AsPdPtSb (P3m1) was studied in DFT (PBE), where its ΔHf equals -0.3 eV per atom.

Within DFT (PBE), LaCeBr6 (P-6) (-1.5% uniaxial strain along [0001]) is found to have a maximum local spin moment of 0.993 Bohr magnetons and a uniaxial tensile stress (negative in compression) of -0.340 GPa.